Calculated properties

| Compound | System | Functional | Remark | Lowest-energy charge state with the Fermi level at the In0.5Ga0.5As valence band edge [e] | Thermodynamically stable charge state at E_F = E_CBM in In0.5Ga0.5As [e] |
|---|---|---|---|---|---|
| missing O atom near the interface of Al2O3 on In0.5Ga0.5As(001) terminated by cations | 0.8 Å into the amorphous Al2O3 from interface 2, the lower cation-terminated (001) face of In0.5Ga0.5As against Al2O3, at a site bonded to 1 Al + 1 Ga + 1 In | HISS | one site in one model; shallow levels aren't counted; includes a wider rearrangement of the stack; a lower structure may be missing | 2 | 0.00 |